[r²SCAN] Sr2BiAlO6 [I4/m]: density ρ = 6.73 g/cc
[r²SCAN+rVV10] Y4C2Se [R-3m] (remark: elastically unstable): density ρ = 5.03 g/cc
[r²SCAN+U] MgFe2F6 [Pnnm]: density ρ = 3.69 g/cc
[r²SCAN] Ce3Rh4Si4 [Immm]: density ρ = 7.61 g/cc
[r²SCAN+rVV10] RbAuUTe3 [Cmcm]: density ρ = 7.50 g/cc
[r²SCAN+rVV10] YAuSnTe3 [Cmcm]: density ρ = 7.59 g/cc
[r²SCAN] MgRh6Bi4 [P-6m2]: density ρ = 11.6 g/cc
[r²SCAN+U] Sr2CoPtO6 [P-1]: density ρ = 7.19 g/cc